Computed values

[r2SCAN meta-GGA] K8Ni2Mo3O16 in C2: density = 2.90 g/cm³, energy above competing phases = 46 meV/atom, cohesive energy = 4.68 eV/atom
[r2SCAN meta-GGA] Ir2TiGa in I4/mmm: density = 14.46 g/cm³, energy above competing phases = 95 meV/atom, cohesive energy = 6.22 eV/atom, states at Fermi level = 0.48 per eV per atom
[r²SCAN+rVV10] monoclinic EuSiSe3 in P2_1, No. 4: density = 4.97 g/cm³, energy above competing phases = 63 meV/atom, cohesive energy = 4.25 eV/atom
[r2SCAN meta-GGA] tetragonal RaMnBiSb in I4/mmm, No. 139: density = 7.50 g/cm³, cohesive energy = 3.09 eV/atom, states at Fermi level = 0.148 per eV per atom